| Crystal | Case | Method | Remark | Smallest-magnitude principal value of the ¹¹⁵In hyperfine tensor [MHz] | Principal ¹¹⁵In hyperfine coupling constant of intermediate magnitude [MHz] | ¹¹⁵In hyperfine A-tensor eigenvalue with the largest absolute value [MHz] |
|---|---|---|---|---|---|---|
| c-indium sesquioxide | (v<sub>In</sub>–N<sub>O</sub>) defect complex, charge 0, spin 1, on the In site with 6 O at a mean 2.19 Å, about C1 symmetry, nucleus: In with 5 O at 2.10 to 2.20 Å and 1 N at 2.54 Å, 2.54 Å from the atom with the most spin | hybrid DFT (HSE06) | the isotropic part lacks core polarization | 29.5 | 30.8 | 57.0 |
| ZB indium(III) phosphide | (C<sub>P</sub>–C<sub>P</sub>) defect complex, charge +1, spin 1/2, about Cs symmetry, nucleus: In with 1 C at 2.35 Å, 2 P at 2.61 Å and 1 In at 3.08 Å, 3.75 Å from the atom with the most spin | hybrid DFT (HSE06) | this charge is never the stable one; the isotropic part lacks core polarization | 833 | 839 | 925 |